Task: estimate the r²SCAN+rVV10 result for C10H22MgO2 (C2/c, monoclinic).
Answer: O quadrupolar coupling constant CQ (absolute value) 11.6 MHz and highest NQR transition frequency for O 3.20 MHz

Q: What does r2SCAN give for La2RuInC (P4/mmm, tetragonal)?
A: The Ru quadrupolar coupling constant CQ (absolute value) is 282 MHz, the highest NQR transition frequency for Ru is 84.5 MHz, the indium electric field gradient (Vzz) is -3.60 ×10²¹ V/m², the EFG asymmetry parameter η at the In site is 0.00, the In quadrupolar coupling constant CQ (absolute value) is 67.3 MHz and the highest NQR transition frequency for In is 11.2 MHz.

Task: estimate the r2SCAN result for La2MgCu2 (P4/mbm).
Answer: Mg quadrupolar coupling constant CQ (absolute value) 3.11 MHz, highest NQR transition frequency for Mg 0.934 MHz, copper electric field gradient (Vzz) 4.82 ×10²¹ V/m², EFG asymmetry parameter η at the Cu site 0.37, Cu quadrupolar coupling constant CQ (absolute value) 25.6 MHz and highest NQR transition frequency for Cu 13.1 MHz

Q: What does r²SCAN+U give for Sr2ScMoO6 (P2_1/c, monoclinic)?
A: The Sc quadrupolar coupling constant CQ (absolute value) is 15.0 MHz, the highest NQR transition frequency for Sc is 3.17 MHz, the molybdenum electric field gradient (Vzz) is 7.94 ×10²¹ V/m², the EFG asymmetry parameter η at the Mo site is 0.07, the Mo quadrupolar coupling constant CQ (absolute value) is 4.22 MHz and the highest NQR transition frequency for Mo is 1.27 MHz.

Task: estimate the r2SCAN result for ordered Hf0.5Ti0.5Pd (P4/mmm, tetragonal).
Answer: Ti quadrupolar coupling constant CQ (absolute value) 10.1 MHz, highest NQR transition frequency for Ti 2.14 MHz, palladium electric field gradient (Vzz) 1.99 ×10²¹ V/m², EFG asymmetry parameter η at the Pd site 0.23, Pd quadrupolar coupling constant CQ (absolute value) 31.8 MHz and highest NQR transition frequency for Pd 9.44 MHz

Q: What does r²SCAN+rVV10 give for K2NaCaI5 (Cmc2_1, orthorhombic)?
A: The Ca quadrupolar coupling constant CQ (absolute value) is 0.878 MHz and the highest NQR transition frequency for Ca is 0.175 MHz.

Task: estimate the r2SCAN result for CsNiPu2S4 (Cmcm, orthorhombic).
Answer: Ni quadrupolar coupling constant CQ (absolute value) 28.4 MHz and highest NQR transition frequency for Ni 15.6 MHz

Q: What does r2SCAN give for lanthanum magnesium pentaborate (LaMgB5O10) (P2_1/c, monoclinic)?
A: The Mg quadrupolar coupling constant CQ (absolute value) is 9.30 MHz and the highest NQR transition frequency for Mg is 2.71 MHz.

Task: estimate the r²SCAN+rVV10 result for Cd3AsIBr2 (Pm, monoclinic).
Answer: I quadrupolar coupling constant CQ (absolute value) 697 MHz and highest NQR transition frequency for I 208 MHz

Q: What does r²SCAN+rVV10 give for CsCaI2Cl (P4/mmm, tetragonal)?
A: The Ca quadrupolar coupling constant CQ (absolute value) is 2.83 MHz, the highest NQR transition frequency for Ca is 0.607 MHz, the iodine electric field gradient (Vzz) is 11.7 ×10²¹ V/m², the EFG asymmetry parameter η at the I site is 0.49, the I quadrupolar coupling constant CQ (absolute value) is 195 MHz and the highest NQR transition frequency for I is 56.2 MHz.

Q: What does r²SCAN+rVV10 give for Ag2MnAlSe4 (I-4)?
A: The Al quadrupolar coupling constant CQ (absolute value) is 0.318 MHz, the highest NQR transition frequency for Al is 0.095 MHz, the selenium electric field gradient (Vzz) is 5.09 ×10²¹ V/m² and the EFG asymmetry parameter η at the Se site is 0.27.

Task: estimate the r²SCAN+rVV10 result for GeSbS (C2/m, monoclinic).
Answer: Sb quadrupolar coupling constant CQ (absolute value) 251 MHz, highest NQR transition frequency for Sb 73.6 MHz, sulfur electric field gradient (Vzz) -15.2 ×10²¹ V/m², EFG asymmetry parameter η at the S site 0.22, S quadrupolar coupling constant CQ (absolute value) 25.6 MHz and highest NQR transition frequency for S 12.9 MHz

Q: What does r²SCAN+rVV10 give for Y5SbAs4 (I4/m)?
A: The As quadrupolar coupling constant CQ (absolute value) is 10.7 MHz and the highest NQR transition frequency for As is 5.40 MHz.

Q: What does r2SCAN give for LaTaNbGe2 (I-4m2)?
A: The Ta quadrupolar coupling constant CQ (absolute value) is 747 MHz, the highest NQR transition frequency for Ta is 160 MHz, the niobium electric field gradient (Vzz) is 3.56 ×10²¹ V/m², the EFG asymmetry parameter η at the Nb site is 0.00, the Nb quadrupolar coupling constant CQ (absolute value) is 27.6 MHz and the highest NQR transition frequency for Nb is 4.59 MHz.

Q: What does r2SCAN give for YbCo2Ge2 (I4/mmm, tetragonal)?
A: The Ge quadrupolar coupling constant CQ (absolute value) is 34.4 MHz and the highest NQR transition frequency for Ge is 5.73 MHz.

Q: What does r²SCAN+U give for CsCuBrF2 (Cmcm, orthorhombic)?
A: The Cu quadrupolar coupling constant CQ (absolute value) is 67.0 MHz, the highest NQR transition frequency for Cu is 33.5 MHz, the bromine electric field gradient (Vzz) is -21.0 ×10²¹ V/m², the EFG asymmetry parameter η at the Br site is 0.15, the Br quadrupolar coupling constant CQ (absolute value) is 157 MHz and the highest NQR transition frequency for Br is 78.7 MHz.